Simulation summary

Within r²SCAN on r²SCAN+rVV10 geometries, an unsupported (-111) nanosheet comprising 6 cationic layers of m-HfO2 (P21/c) (In-doped in the first subsurface cation layer, 2 In on Hf sites and 1 oxygen vacancy per 44 Å², unpassivated) (remark: not checked against measurements) is found to have a solution energy (taking up bixbyite In2O3 and giving off monoclinic HfO2) of 0.989 eV per In and a doping-induced change in the vacuum level difference (dopant-side surface minus opposite surface) of 0.08 eV.